Calculated properties

Compound  System  Theory  Remark  Result
4H-SiC(0001), with one OH on each top Si atom  ordered monolayer of the silanetriol C2H8O3Si (O-H* + R-Si(OH)3 → O-Si(OH)2R* + H2O, R = ethyl), packing density 4.07 molecules/nm², 1 per supercell  rev-vdW-DF2  not checked against measurements; on the hexagonally stacked one of this polytype's two terraces; the silanes aren't cross-linked  per-molecule reaction energy ΔE_r (from the uncoated surface and gaseous reactant, ΔE_r < 0 favorable) -0.49 eV; SAM formation energy per area vs the unfunctionalized surface and gas-phase precursor (favorable when negative) -2.0 eV/nm²
clean Cu(100)  ordered monolayer of the sulfonic acid C10H5F17O3S (R-SO3H → RSO3* + ½ H2, R = 1H,1H,2H,2H-perfluorodecyl), packing density 2.63 molecules/nm², 1 per supercell  BEEF-vdW on rev-vdW-DF2 geometries  not checked against measurements  per-molecule reaction energy ΔE_r (from the uncoated surface and gaseous reactant, ΔE_r < 0 favorable) -1.94 eV; bare-substrate work function 4.73 eV
clean Ti(0001)  ordered monolayer of the phosphonic acid C12H27O3P (R-PO(OH)2 → RPO3H* + ½ H2, R = dodecyl), packing density 3.37 molecules/nm², 1 per supercell  rev-vdW-DF2  not checked against measurements; r2SCAN+rVV10's magnetism here may be an artefact; without spin, though the layer may be magnetic  per-molecule reaction energy ΔE_r (from the uncoated surface and gaseous reactant, ΔE_r < 0 favorable) -4.80 eV; SAM formation energy per area vs the unfunctionalized surface and gas-phase precursor (favorable when negative) -16.2 eV/nm²
pristine AlN(10-10)  ordered monolayer of the alcohol C8H18O (R-OH → RO* + H*, R = octyl, H* on a surface anion), packing density 4.32 molecules/nm², 2 per supercell  r²SCAN+rVV10 on rev-vdW-DF2 geometries  not checked against measurements  per-molecule reaction energy ΔE_r (from the uncoated surface and gaseous reactant, ΔE_r < 0 favorable) -3.91 eV